Simulation summary

## HfTaCN [R3m], neutral Ta vacancy, 28-atom cell, from the pure elements
PET-OMAD-S (machine-learned potential) results
ΔE_f: 3.13 eV

## NiMoP2 [P-3m1], neutral P vacancy defect, +0.8% biaxial epitaxial strain on (0001) (ordered-phase indexing), 36-atom simulation cell, elemental phases as reference
PBEsol results
ΔE_f: 1.87 eV